Q: What does HISS+SOC give for In5As4Sb in Imm2?
A: The calculated band gap is 0.3 eV.

Q: What does HSE06 give for the (100) surface of Mg5Sb in Cmmm (11.1 Å film)?
A: The calculated band gap is 0.0 eV.

Q: What does MS-PBEl give for the (110) surface of HfTiFeIr in F-43m (4.4 Å film) (remark: doubtful)?
A: The calculated band gap is 0.0 eV.

Task: estimate the HSE12s result for a (110) slab of HgSb2 (mercury antimonide) in I41/amd (6.2-Å-thick slab).
Answer: calculated band gap 0.0 eV